First-principles data

| compound | system | method | remark | result |
|---|---|---|---|---|
| cleavage of the Ge–Ge bond in Ge(GeH3)(OH)2-GeH3 (Ge cluster model) by HCl in aqueous solution | direct reaction with 1 M pre-associated etchant without forming an adduct, 3 extra explicit solvent waters | B3LYP-D4/C-PCM | this method missed its lab check; ωB97M-V's barriers for Ge and SiGe are far above those from measured etch rates | Gibbs free energy increase at 25 °C between the two points that define the ωB97M-V barrier 134.9 kJ mol⁻¹ |
| W(110) under 3% of biaxial tension | - | RPBE | - | work function 4.55 eV |
| Sr-doped monoclinic ZrO2 (P21/c) with Sr on 3.12% of cation sites and charge-compensating vacancies on 1.56% of O sites | 0% biaxial strain relative to the polar phase's (001) plane, lowest-energy orientation for this phase, one Zr31SrO63 SQS cell | r2SCAN+rVV10 | - | monoclinic cell angle 98.4 deg; cell volume normalised by the number of cation sites 35.00 Å3; σin-plane, mean (+ tensile, − compressive) -0.9 GPa |
| silicon dangling bond back-bonded to three oxygen atoms near the interface of SiO2 with Si(111) | 4.8 Å into the amorphous SiO2 from interface 2, total charge 0, reaction: Si• + H2 → Si-H + H | HSE06 + transition-state theory with a kT/h prefactor | one path at one site in one model; this method missed its lab check | log10 kf (kf in s⁻¹, ZPE-corrected) at 125 °C 10.0; log10 kf (kf in s⁻¹, ZPE-corrected) at 400 °C 11.4; log10 of the backward rate constant in s⁻¹, including ZPE correction, at 125 °C 10.6; log10 of the backward rate constant in s⁻¹, including ZPE correction, at 400 °C 11.8 |